DFT results

[DFT (r2SCAN)] MoReTe4 (P-6m2): net magnetic moment μ = 0.17 μ_B/atom
[DFT (PBE)] Ru2Co3Ag5 (P-6m2): net magnetic moment μ = 0.43 μ_B/atom
[DFT (PBEsol)] Heusler MnRh2Sn (Fm-3m): net magnetic moment μ = 1.17 μ_B/atom [measured: saturation moment per atom 0.775 μB (L2_1)]
[DFT (PBE)] VNi3N (Pm-3m) (remark: doubtful): net magnetic moment μ = 0.54 μ_B/atom